Simulation summary

[PBEsol] Ta4GaTe2Se2S4 (Imm2, No. 44) (remark: doubtful: the cell and its end members may not have kept one structure): mixing energy relative to Ta4GaTe4S4 and Ta4GaSe4S4 in the F-43m structure = 8.137 meV per atom
[PET-MAD-S 1.6 (machine-learned potential)] Ta4GaTeSe3S4 (R3m, No. 160) (remark: doubtful: the cell and its end members may not have kept one structure): mixing energy relative to Ta4GaTe4S4 and Ta4GaSe4S4 in the F-43m structure = 6.159 meV per atom